Calculated properties

r2SCAN meta-GGA gives migration of the H interstitial in dinickel silicide in Pnma (at the highest saddle for diffusion within the (100) plane, H next to 2 Ni and 2 Si) a d_min(H-Ni) of 1.56 Å, a d_min(H-Si) of 1.82 Å, a distance between the H atom and the closest Ni site of the perfect lattice of 1.41 Å and a jump length λ of the hydrogen atom of 2.45 Å.

r2SCAN meta-GGA gives interstitial H at the (111) twin boundary in MnP-type NiSi (2.63 solute atoms per nm²) a closest H-Ni approach of 1.66 Å, a Bader charge of the H solute of -0.19 e and a grain boundary expansion relative to the clean boundary, measured along the boundary normal of 0.08 Å.